With r²SCAN, we obtain for hafnium bismuth telluride (Hf6BiTe) [P4/mmm, No. 123] (remark: the magnetic order is undecided) a largest atomic magnetic moment of 0.04 μ_B, a net magnetization of 0.02 T, an absolute spin polarisation at the Fermi level of 3 % and a FM stabilisation energy against the most favourable competing order of 0.0 meV per magnetic atom.
With HSE06, we obtain for vanadium pentoxide [Ama2, No. 40] a theoretical E_gap of 2.6 eV. Measurements on V2O5 (orthorhombic, Pmmn) find a band gap of 2.24 eV (semiconducting state, below transition temperature).
Calculations on BaCu2GeSe2S2 [Ama2] with r²SCAN yield a heat of formation of -0.9 eV per atom.
Calculations on cesium lanthanum oxide (CsLaO2) [R-3m, No. 166] with r2SCAN+rVV10 yield a total magnetic moment per atom of 0.0 μB per atom.
With the study of a defect (r2SCAN, against HSE06's band edges), we obtain for a N atom occupying an O lattice site (N_{O}) in ThHfSi2O8 [C2/c, No. 15] a ΔE_f of the defect at midgap under optimal growth conditions for its formation of 1.45 eV.
With HSE06, we obtain for fergusonite yttrium niobate a theoretical smallest direct band-gap energy E_g,dir of 5.45 eV, a theoretical E_gap with SO coupling of 5.28 eV, a density ρ of 5.56 g/cm3 and a formation energy with respect to competing phases of -99 meV atom⁻¹. In the lab, it shows an optical gap of 4.4 eV (luminescence excitation spectrum), a band gap of 4.1 eV and a density of 5.52 g/cm³.
Calculations on bismuth aluminum oxide (BiAlO4) [P2/c, No. 13] with r²SCAN yield a total magnetic moment per atom of 0.0 μB per atom.
With the RPA on two polymorphs (on r2SCAN's orbitals), we obtain for ordered Zr0.5Ti0.5O2 [P2/c, No. 13] an E_RPA − E_RPA(other polymorph) of 64 meV atom⁻¹.
With r²SCAN, we obtain for Hf3Ti3C5O [Cm, No. 8] a mean atomic volume of 11 Å³/atom.
Calculations on sodium vanadium sulfide (NaV8S10) [Pmm2, No. 25] with r²SCAN yield a mean atomic volume of 17 Å³/atom.
With r²SCAN, we obtain for CuAl3As2Se2 [P-4m2, No. 115] a bulk modulus K of 74 GPa.
Calculations on BiNb18Sb10Te31 [P3m1, No. 156] with r2SCAN+rVV10 yield a shear elastic modulus of 70 GPa and a Young's modulus E of 170 GPa.
Calculations on hafnium tin oxide (Hf3SnO7) [Pca21, No. 29] with r²SCAN yield a total magnetic moment per atom of 0.0 μB per atom.
Calculations on zirconium tin oxide (Zr2SnO6) [P42/mnm, No. 136] with r²SCAN yield a heat of formation of -3.1 eV per atom.
With r²SCAN, we obtain for ZnScGaTiO6 [P-1, No. 2] a density ρ of 4.71 g/cm3, a formation energy with respect to competing phases of 44 meV atom⁻¹ and a cohesive energy of 5.80 eV per atom.
With r²SCAN, we obtain for gallium monoxide [Pbca, No. 61] a mean atomic volume of 14 Å³/atom.
With r²SCAN, we obtain for SrLaAlZrO6 (11-20) [R3, No. 146] a surface energy σ of 1.4 J m⁻².
With HSE06, we obtain for manganese scandium oxide (Mn6Sc2O9) [P-31m, No. 162] a theoretical smallest direct band-gap energy E_g,dir of 3.77 eV.
With r²SCAN, we obtain for Sc2Be17 intermetallic [R-3m, No. 166] a bulk modulus K of 116 GPa.
With r²SCAN, we obtain for the (001) facet of Ba6Ag5 intermetallic [Immm, No. 71] a surface energy σ of 0.4 J m⁻².
With the study of adsorption in HSE06 (starting from r2SCAN+rVV10's structures), we obtain for Rb3VSe3S (011) [Pnma, No. 62] (slab: large) a H adsorption energy (HSE06) of 0.08 eV.
Calculations on NaZnIn2(PO4)3 (100) [C2/c, No. 15] with r²SCAN yield a surface energy σ of 0.7 J m⁻².
Calculations on Ni2Pd3Te5Se5 [Pca21, No. 29] with r2SCAN+rVV10 yield a total magnetic moment per atom of 0.0 μB per atom.
With r2SCAN+U, we obtain for SrV5As4O17 [P4, No. 75] (remark: the magnetic order is undecided) a largest atomic magnetic moment of 0.70 μ_B, a net magnetization of 0.03 T and a FM stabilisation energy against the most favourable competing order of -7.8 meV per magnetic atom.